DFT results

## α-cristobalite SiO2(101) with 4.9 single silanols per nm², band of the Si-O stretch of OH bonded to Si (mixed with the bend of OH bonded to Si; motion of the slab's own bonds; the higher in wavenumber of 2 such; one mode per cell) at the reacting site after the step O-SiMe3* + MoO2Cl2 → O-MoO2Cl* + SiMe3Cl (earlier: SiMe3(NMe2) binds at O-H and loses NMe2 as HNMe2), 1.6 nm² cell
r²SCAN+rVV10 results
remark: such values missed their lab check in r2SCAN+rVV10; the product may have lower forms
vibrational frequency in the harmonic approximation: 987 cm^-1

## p(2×2)-O on Ru(0001) at a quarter monolayer in hcp hollows, band of the rock of CH3 bonded to Ru (the lower in wavenumber of 2 such; one mode per cell) at the reacting site after the step InMe3 → InMe2* + Me*, cell covering 1.0 square nanometres
rev-vdW-DF2 results
remark: such values missed their lab check in r2SCAN+rVV10; the product may have lower forms
vibrational frequency in the harmonic approximation: 612 cm^-1

## hydroxylated monoclinic HfO2(-111), with 2.3 terminal OH and 2.3 bridging OH per nm², band of the Hf-F stretch of F bonded to Hf and W (mixed with the antisymmetric W-F stretch of F bonded to Hf and W; skeletal bend at W bonded to five F and two O; the lower in wavenumber of 2 such; one mode per cell) at the reacting site after the step O-H* + WF6 → O-WF5* + HF, 1.3 nm² cell
DFT (PBEsol) results
remark: such values missed their lab check in r2SCAN+rVV10; other bonds also changed, which the equation doesn't show; the product may have lower forms
vibrational frequency in the harmonic approximation: 439 cm^-1

## amorphous Si3N4 slab bearing 4.3 NH2 and 4.3 NH per square nanometer of surface, band of the symmetric N-H stretch of weakly hydrogen-bonded NH2 bonded to Si (one mode per cell) at the reacting site before the step N-H* + HfCl4 → N-HfCl3* + HCl, cell covering 1.2 square nanometres
DFT (PBEsol) results
remark: such values missed their lab check in r2SCAN+rVV10; one small patch, and a learned potential made the glass
vibrational frequency in the harmonic approximation: 3313 cm^-1

## 2×1-reconstructed (100) face of silicon with one hydrogen atom chemisorbed on every dimer atom, band of the skeletal bend at CH bonded to two C and Hf (mixed with the antisymmetric Hf-C stretch of CH bonded to two C and Hf; skeletal bend at C bonded to three C and Hf; the 3rd highest in wavenumber of 3 such; one mode per cell) at the reacting site after the step Si-H* + Hf(MeCp)2Me(OMe) → Si-Hf(MeCp)2(OMe)* + CH4, cell covering 1.2 square nanometres
rev-vdW-DF2 results
remark: the product may have lower forms
vibrational frequency in the harmonic approximation: 357 cm^-1